With DFT-PBE, we obtain for HfZrO4 (I41/a) (remark: doubtful) a d_min(Zr–any atom) of 2.061 Å.